First-principles data

tetragonal Zr₃Bi₄Ba₈O₂₄ (space group I4/mmm, #139) was studied in r²SCAN, where its me* in the ab plane equals 0.45 m₀ and its electron effective mass along [001] equals 1.1 m₀.

orthorhombic CuBiSrS₃ (space group Cmcm, #63) was studied in r²SCAN, where its electron effective mass along [001] equals 0.15 m₀, its electron effective mass me* along the a direction equals 4.0 m₀ and its electron effective mass along b equals 6.9 m₀.

Within r2SCAN+U, triclinic Co(VO)₂(PO₄)₂·4H₂O (space group P1̄, #2) is found to have an electron effective mass along a direction 3° from the reciprocal axis c* of 19 m₀ and an effective electron mass at 3° to the [110] direction of 26 m₀.

trigonal Sn₂CaCs₃Br₉ (space group P3̄m1, #164) was studied in r2SCAN+rVV10, where its me* in the ab plane equals 0.42 m₀ and its electron effective mass along [001] equals 0.73 m₀.

Within r²SCAN, AgFe2S3 (space group P21/c) is found to have a CB effective mass me* at 4° from the a* direction of 1.4 m₀, a me* at 4° from c of 5.9 m₀ and an electron effective mass along b of 8.6 m₀.

Within r²SCAN, monoclinic VSrNaS₄ (space group P2₁/m, #11) is found to have an electron effective mass along b of 0.89 m₀, a me* at 16° from c of 1.4 m₀ and a CB effective mass me* at 16° from the a* direction of 3.5 m₀.

Within r²SCAN, tetragonal ThOTe (space group P4/nmm, #129) is found to have a me* in the ab plane of 0.34 m₀ and an electron effective mass along [001] of 9.2 m₀.

orthorhombic Pd₂S₃ (space group Pmmn, #59) was studied in r2SCAN+rVV10, where its electron effective mass along [001] equals 0.85 m₀, its electron effective mass me* along the a direction equals 1.1 m₀ and its electron effective mass along b equals 2.3 m₀.

Within r²SCAN, monoclinic Zn₂K₂O₃ (space group P2₁/c, #14) is found to have an electron effective mass along b of 0.28 m₀, an effective electron mass at 11° to the [101̄] direction of 0.29 m₀ and an effective electron mass at 6° to the [101] direction of 0.33 m₀.

monazite PrPO₄ was studied in r²SCAN, where its CB effective mass me* at 7° from the a* direction equals 0.89 m₀, its me* at 7° from c equals 2.6 m₀ and its electron effective mass along b equals 3.8 m₀.

monoclinic LaNaI₄ (space group P2/m, #10) was studied in r2SCAN+rVV10, where its electron effective mass along b equals 0.89 m₀, its CB effective mass me* at 15° from the a* direction equals 8.1 m₀ and its me* at 15° from c equals 24 m₀.

triclinic VMgP₂O₇ (space group P1̄, #2) was studied in r2SCAN+U, where its electron effective mass along a direction 17° from the reciprocal axis c* equals 0.47 m₀, its effective electron mass along a direction 5° from [010] equals 0.50 m₀ and its me* at 18° from a equals 0.58 m₀.

tetragonal YbFr₂Br₄ (space group I4/mmm, #139) was studied in r2SCAN+rVV10, where its me* in the ab plane equals 0.33 m₀ and its electron effective mass along [001] equals 0.34 m₀.

Within r2SCAN+rVV10, Ag2CdGeTe3Se (space group Cm) is found to have an electron effective mass perpendicular to the bc plane of 0.082 m₀, an electron effective mass along b of 0.091 m₀ and an electron effective mass along [001] of 0.11 m₀.

Within r²SCAN, trigonal Nb₂Mg₄O₉ (space group P3̄c1, #165) is found to have a me* in the ab plane of 2.0 m₀ and an electron effective mass along [001] of 1.3 m₀.

Within r2SCAN+U, tetragonal TaTiNiO₆ (space group P4₂nm, #102) is found to have a me* in the ab plane of 11 m₀ and an electron effective mass along [001] of 14 m₀.

rhombohedral Np₃NaRb₃S₈ (space group R3̄m, #166) was studied in r2SCAN+rVV10, where its me* in the ab plane equals 4.3 m₀ and its electron effective mass along [001] equals 44 m₀.

Within r2SCAN+rVV10, monoclinic BSeCl (space group C2/m, #12) is found to have an electron effective mass along b of 0.28 m₀, an electron effective mass perpendicular to the ab plane of 1.4 m₀ and an electron effective mass me* along the a direction of 8.2 m₀.

Within r²SCAN, triclinic Bi₃AsO₇ (space group P1̄, #2) is found to have an effective electron mass at 2° to the [011] direction of 0.55 m₀, an effective electron mass at 3° to the [011̄] direction of 0.62 m₀ and a CB effective mass me* at 2° from the a* direction of 1.9 m₀.

Within r²SCAN, BiTiSbO6 (space group P312) is found to have a me* in the ab plane of 0.79 m₀ and an electron effective mass along [001] of 3.9 m₀.

tetragonal ReRb₂Br₅Cl (space group I4mm, #107) was studied in r2SCAN+rVV10, where its me* in the ab plane equals 2.2 m₀ and its electron effective mass along [001] equals 1.2 m₀.

Within r2SCAN+U, monoclinic WPO₄F (space group C2/c, #15) is found to have an electron effective mass along b of 2.3 m₀, an electron effective mass me* along the a direction of 3.6 m₀ and an electron effective mass perpendicular to the ab plane of 14 m₀.

Within r2SCAN+rVV10, trigonal PtP₂O₆F₂ (space group P3̄, #147) is found to have a me* in the ab plane of 9.9 m₀ and an electron effective mass along [001] of 15 m₀.

Within r²SCAN, orthorhombic Cm₂S₃ (space group Pnma, #62) is found to have an electron effective mass along b of 0.34 m₀, an electron effective mass along [001] of 0.50 m₀ and an electron effective mass me* along the a direction of 0.74 m₀.